{"formula": "Si: the Si(001) surface with 4 O and 1 H added, structure 1a9022", "xc": "PBEsol", "energy from the start [eV]": 1.09}